La2Ru2Al [Immm], neutral La-on-Al antisite, 35-atom cell by r²SCAN+rVV10 → density of electronic states g(E) within roughly 0.4 eV on either side of the Fermi level 0.611 states/eV per atom
In<sub>4</sub>GeS<sub>3</sub> [I4/mmm], neutral In monovacancy (next to 2 Ge and 4 S), supercell of 32 atoms by HISS → density of electronic states g(E) within roughly 0.4 eV on either side of the Fermi level 0.173 states/eV per atom
Ta<sub>3</sub>In<sub>2</sub>Se<sub>6</sub> [C2], neutral In-on-Ta antisite defect (site 2 of 2), supercell of 33 atoms by HSE06 → density of electronic states g(E) within roughly 0.4 eV on either side of the Fermi level 0.128 states/eV per atom
Zr<sub>3</sub>Ta<sub>4</sub>C<sub>7</sub> [P1], neutral C monovacancy (site 3 of 7), supercell of 42 atoms by LDA → density of electronic states g(E) within roughly 0.4 eV on either side of the Fermi level 0.260 states/eV per atom
Y2PtAl6Ge4 [R-3m], Zn substituting for Ge (7-fold site), 1 in 16 by HSE06 (remark: doubtful) → density of electronic states g(E) within roughly 0.4 eV on either side of the Fermi level 0.178 states/eV per atom
Fe<sub>2</sub>PdAl<sub>2</sub>B<sub>2</sub> [Cmmm], neutral B monovacancy, supercell of 35 atoms by MGGAC → density of electronic states g(E) within roughly 0.4 eV on either side of the Fermi level 0.368 states/eV per atom, spin polarization near E<sub>F</sub> -11.64 %, maximum atom-resolved spin moment 1.624 μ_B
Ag<sub>2</sub>HgSnSe<sub>2</sub>Te<sub>2</sub> [Fmm2] by HSE06 → density of electronic states g(E) within roughly 0.4 eV on either side of the Fermi level 0.057 states/eV per atom
Fe<sub>2</sub>RhAu [P4/mmm], Ga on the Au site, substituted fraction x = 1/8 by r2SCAN → density of electronic states g(E) within roughly 0.4 eV on either side of the Fermi level 0.623 states/eV per atom, spin polarization near E<sub>F</sub> -59.79 %, total magnetic moment per cell 56.84 μ_B, maximum atom-resolved spin moment 3.266 μ_B
AuTeSe [P2/c] by LDA → density of electronic states g(E) within roughly 0.4 eV on either side of the Fermi level 0.359 states/eV per atom
Mo<sub>2</sub>CoNi [I4/mmm], neutral Co-on-Mo antisite defect, supercell of 32 atoms by r2SCAN → density of electronic states g(E) within roughly 0.4 eV on either side of the Fermi level 0.729 states/eV per atom, spin polarization near E<sub>F</sub> 21.26 %, total magnetic moment per cell 10.91 μ_B, maximum atom-resolved spin moment 1.835 μ_B
Ru2B3 [P63/mmc], Br substituting for B (6-fold site), 1 in 24 by r2SCAN → density of electronic states g(E) within roughly 0.4 eV on either side of the Fermi level 0.344 states/eV per atom
Pu<sub>2</sub>Pt<sub>2</sub>In [P4/mbm] by PBEsol (remark: not the ground state) → density of electronic states g(E) within roughly 0.4 eV on either side of the Fermi level 2.713 states/eV per atom, spin polarization near E<sub>F</sub> 79.07 %, maximum atom-resolved spin moment 4.709 μ_B
TiCuSb [I4/mmm], neutral Cu vacancy, 30-atom cell by r2SCAN → density of electronic states g(E) within roughly 0.4 eV on either side of the Fermi level 0.590 states/eV per atom
Pt<sub>2</sub>Al<sub>3</sub> [P-3m1], In on the Pt site, 3.57% In doping by HSE06 → density of electronic states g(E) within roughly 0.4 eV on either side of the Fermi level 0.128 states/eV per atom
MnFePd<sub>2</sub>Ni<sub>4</sub> [Pmm2], Ag on the Pd site (next to 2 Fe, 2 Mn, 6 Ni and 2 Pd), substituted fraction x = 1/8 by PBEsol → density of electronic states g(E) within roughly 0.4 eV on either side of the Fermi level 0.872 states/eV per atom, spin polarization near E<sub>F</sub> -25.58 %, total magnetic moment per cell 37.9 μ_B, maximum atom-resolved spin moment 3.390 μ_B
WCr4Ga [F-43m] by HSEsol → density of electronic states g(E) within roughly 0.4 eV on either side of the Fermi level 0.384 states/eV per atom
Ta<sub>2</sub>Nb<sub>2</sub>CN<sub>3</sub> [Cm] by r2SCAN → density of electronic states g(E) within roughly 0.4 eV on either side of the Fermi level 0.305 states/eV per atom
In<sub>3</sub>Se<sub>4</sub> [P-43m], Al on the In site, 16.7% Al doping by LDA → density of electronic states g(E) within roughly 0.4 eV on either side of the Fermi level 0.293 states/eV per atom
gamma′-TaCo<sub>3</sub>, Au on the Co site, substituted fraction x = 1/24 by HSE06 → density of electronic states g(E) within roughly 0.4 eV on either side of the Fermi level 0.436 states/eV per atom
LaRhGa<sub>5</sub> [P4/mmm] by optB88-vdW → density of electronic states g(E) within roughly 0.4 eV on either side of the Fermi level 0.339 states/eV per atom
Ru<sub>2</sub>Co<sub>3</sub>NiAl<sub>6</sub> [Pmmm], neutral Ni-on-Ru antisite defect, supercell of 24 atoms by PBEsol → density of electronic states g(E) within roughly 0.4 eV on either side of the Fermi level 0.433 states/eV per atom
PtCoO<sub>2</sub> delafossite by AM05 → density of electronic states g(E) within roughly 0.4 eV on either side of the Fermi level 0.302 states/eV per atom
WNi<sub>4</sub> [C2/m] by HISS (remark: doubtful: it relaxed to a cell whose proportions differ from the given one's by over 8%) → density of electronic states g(E) within roughly 0.4 eV on either side of the Fermi level 0.356 states/eV per atom, spin polarization near E<sub>F</sub> -7.00 %, maximum atom-resolved spin moment 0.975 μ_B
2H-TaS<sub>2</sub> [P6<sub>3</sub>/mmc], Bi on the Ta site, 5.56% Bi doping by rVV10 (remark: doubtful: the cells may differ in a second way, such as a distortion that only some of them made, so their differences needn't come from the stated change) → density of electronic states g(E) within roughly 0.4 eV on either side of the Fermi level 0.573 states/eV per atom